With r²SCAN, we obtain for ordered Sn$_{0.5}$Ge$_{0.5}$O$_{2}$ (P321) a mean electron effective mass of 0.44 electron masses.

Calculations on CuAlO2 (I-42d) with rigid-ion Morse (force field) yield a shear modulus (Hill average) of 48.24 GPa, a Young's modulus (Hill average) of 133.9 GPa, an elastic constant C11 of 218.2 GPa, an elastic constant C12 of 189.7 GPa, an elastic constant C13 of 187.0 GPa and an elastic constant C33 of 241.3 GPa.